DFT results

Sn2Ni in Pnma, (010)-oriented surface, 4.0 Å film by DFT-LDA (remark: doubtful: it includes the strain energy of another functional's geometry) -> surface energy 1.04 J/m2